DFT results

At the DFT (r2SCAN) level, rock-salt burnt lime (Fm-3m, No. 225) shows an average QTAIM charge of Ca of 1.52 e and an average QTAIM charge of O of -1.52 e.
According to DFT (r2SCAN), Zr3GeP (Cmcm, No. 63) has a real relative permittivity (n² − k²) at 633 nm of 1.0 and an optical dielectric constant (imaginary part, 633 nm) of 19.
According to DFT (r2SCAN), Rb2Ca(SeO3)2 (R-3m) has an effective mass of conduction electrons within the a–b plane of 1.6 m₀ and an effective mass of electrons along the crystallographic c axis of 10 m₀.
At the DFT (r2SCAN) level, La2Cu2Ga (Immm, No. 71) shows a worst-axis resistivity scaling figure of merit ρ0 × λ of 15.9 ×10⁻¹⁶ Ω m².
At the DFT (r2SCAN) level, LaPtZnGe2 (P4/nmm, No. 129) shows an imaginary part of the interband dielectric function at 3 eV of 16 and an imaginary part of the interband dielectric function at 5 eV of 7.2.
According to DFT (r2SCAN), ScHf2Rh2 (Cmcm, No. 63) has a CIE 1976 lightness of 75, a CIELAB a* of 2, a CIELAB b* of 7 and a CIELAB chroma of 8.
At the DFT (r2SCAN) level, Ag2PbGaF8 (P2/m) shows an absolute local spin moment on Ag including SOC of 0.31 μB.
At the DFT (r2SCAN) level, ZnIn4Sn (P21/c, No. 14) shows a tin 5s occupation number per atom of 1.4, an occupied Sn 5s band center relative to the Fermi level of -6.89 eV, a tin 5p occupation number per atom of 2.5 and an occupied Sn 5p band center relative to the Fermi level of -2.92 eV.